Calculated properties

Crystal, Space group, Method, Theoretical band-gap energy [eV]
CoNi₂, P3̄m1, PBEsol+SOC, 0.0